First-principles data

HSE06 hybrid DFT run on rutile titanium dioxide (space group P4_2/mnm, #136), Pd_Ti, charge -2, spin 1, about D2h symmetry, nucleus: Ti with 6 O at 1.86 to 2.01 Å, 2.93 Å from the atom with the most spin, mean of 2 alike (remark: hardly checked against measurements for such a metal; much of the isotropic part may be the PAW potential's error; the orbital term is left out, and may be large) finished: ⁴⁷Ti Fermi contact term a_iso = 0.51 MHz